| formula | space group | theory | calculated energy band gap [eV] |
|---|---|---|---|
| AgAuTe | Cmcm, orthorhombic | hybrid DFT (HSE06) | 0.75 |
| BaAgTeF | P4/nmm, tetragonal | G0W0 with spin-orbit coupling | 2.60 |
| Zn$_3$BeS$_4$ | Pm, monoclinic | hybrid DFT (HSE06) | 3.93 |
| MgBe$_2$Cl$_6$ | C2, monoclinic | r²SCAN+rVV10 | 6.40 |
| Hf$_5$Si$_3$N | P6$_3$/mcm, hexagonal | r²SCAN+rVV10 | 0.00 |
| LuInS$_2$ | R$\bar{3}$m, rhombohedral | hybrid DFT (HSE06) | 1.21 |
| ordered InI$_{0.5}$Br$_{0.5}$ | Pmma, orthorhombic | hybrid DFT (HSE06) | 1.47 |
| LaCd | Pmma, orthorhombic | DFT-PBEsol | 0.00 |